Computed values

MoO2Cl2 adsorbed on a full inhibitor layer of butanal (bound by butanal → C4H7O* + ½ H2; 3.8 per nm²) on clean (0001) surface of ruthenium (at a gas pressure of 10 Pa, in a 1.57 nm² simulation cell) was studied in transition-state theory on rev-vdW-DF2//r²SCAN+rVV10 (remark: not checked against measurements; with estimated vibrations), where its log10 of the equilibrium fractional coverage by the intact molecule, ignoring reactions (400 °C) equals -5.1.
Within transition-state theory on rev-vdW-DF2//r²SCAN+rVV10, MoO2Br2 adsorbed on a full inhibitor layer of (dimethylamino)trimethylsilane (bound by SiMe3(NMe2) → SiC5H14N* + ½ H2; 2.0 per nm²), less one molecule per cell, on bare W(110) (1.48 nm² cell, gas at 10 Pa) (remark: not checked against measurements; with estimated vibrations) is found to have a log10 of the equilibrium fractional coverage by the intact molecule, ignoring reactions (400 °C) of 0.0.
Within transition-state theory on optB88-vdW//r²SCAN+rVV10, trimethylindium adsorbed on a full inhibitor layer of butanethiol (bound by BuSH → C4H9S* + ½ H2; 5.6 per nm²) on bare TiN(100) (1.78 nm² cell, gas at 10 Pa) (remark: not checked against measurements; its electronic state is in doubt; the reference layer relaxed to a lower form; with estimated vibrations) is found to have a log10 of the equilibrium fractional coverage by the intact molecule, ignoring reactions (250 °C) of -8.4.
Bis(diethylamino)silane adsorbed on a full inhibitor layer of aniline (bound by aniline → C6H6N* + ½ H2; 5.4 per nm²), less one molecule per cell, on clean (111) surface of copper (at a gas pressure of 10 Pa, in a 1.48 nm² simulation cell) was studied in transition-state theory on rev-vdW-DF2//r²SCAN+rVV10 (remark: not checked against measurements; with estimated vibrations), where its log10 of the equilibrium fractional coverage by the intact molecule, ignoring reactions (250 °C) equals -10.6.
HfCl4 adsorbed on a full inhibitor layer of (dimethylamino)trimethylsilane (bound by SiMe3(NMe2) + H* → SiC3H9* + C2H7N; 3.1 per nm²) on hydroxyl-covered ($\bar{1}$11) face of monoclinic-phase HfO$_2$ with 2.3 singly coordinated and 2.3 bridging OH species per nm² (at a gas pressure of 10 Pa, in a 1.31 nm² simulation cell) was studied in transition-state theory on r²SCAN+rVV10 (remark: not checked against measurements; with estimated vibrations), where its log10 of the equilibrium fractional coverage by the intact molecule, ignoring reactions (250 °C) equals -10.2.
Bis(cyclopentadienyl)nickel adsorbed on a full inhibitor layer of (dimethylamino)trimethylsilane (bound by SiMe3(NMe2) + H* → SiC3H9* + C2H7N; 2.8 per nm²) on OH-terminated amorphous SiO$_2$ (4.1 OH nm⁻²) (at a gas pressure of 10 Pa, in a 1.45 nm² simulation cell) was studied in transition-state theory on HSE06-D3(BJ)//r²SCAN+rVV10 (remark: not checked against measurements; one patch of a glass that a learned potential made; the slab has a lower form; with estimated vibrations), where its log10 of the equilibrium fractional coverage by the intact molecule, ignoring reactions (250 °C) equals -7.5.
Within transition-state theory on optB88-vdW//r²SCAN+rVV10, bis(ethylcyclopentadienyl)ruthenium adsorbed on a full inhibitor layer of 1,2-ethanedithiol (bound by ethanedithiol + NH2* → C2H5S2* + NH3; 3.4 per nm²) on amorphous Si$_3$N$_4$ with surface densities of 4.3 NH$_2$ and 4.3 NH per nm² (at a gas pressure of 10 Pa, in a 1.16 nm² simulation cell) (remark: not checked against measurements; crowded by its periodic images; one patch of a glass that a learned potential made; the reference layer relaxed to a lower form; the slab has a lower form; with estimated vibrations) is found to have a log10 of the equilibrium fractional coverage by the intact molecule, ignoring reactions (250 °C) of -6.0.
Within transition-state theory on optB88-vdW//r²SCAN+rVV10, (cyclopentadienyl)tris(dimethylamido)hafnium adsorbed on bare WC(0001), W termination (at a gas pressure of 10 Pa, in a 0.88 nm² simulation cell) (remark: not checked against measurements) is found to have a log10 of the equilibrium fractional coverage by the intact molecule, ignoring reactions (250 °C) of 0.0.